At the PBE0-D3(BJ)/SMD//B3LYP-D4 with 12 explicit outer waters level, the aqueous equilibrium C6H21N4³⁺ ⇌ C6H20N4²⁺ + H⁺ (ligand, in any protonation state: triethylenetetramine) (remark: the method's mean absolute error on like measurements is 1.6 log units) shows a pKa at 25 °C of 7.9.
According to r2SCAN-D4/SMD//B3LYP-D4 with 12 explicit outer waters, the acid dissociation C3H5O3⁻ ⇌ C3H4O3²⁻ + H⁺ in aqueous solution (ligand, in any protonation state: L-lactate) (remark: the method's mean absolute error on like measurements is 2.0 log units) has a pKa at 25 °C of 13.9.